clean (100) facet of Cu, MoF6 adsorbed, 1.01 nm² surface unit cell / r2SCAN+rVV10 / nearest-neighbor distance from the molecule's F to surface Cu 2.02 Å / largest relative Mo–F bond length change (elongation) in the adsorbed molecule 12 % / net QTAIM (Bader) charge of the adsorbed species -1.13 e